Simulation summary

| formula | symmetry | case | functional | electron effective mass [m0] |
|---|---|---|---|---|
| InAlScYN4 | No. 8 | uniaxial ε_[001] = +2.4%, ε⊥ = 0 | DFT-PBE | 0.43 |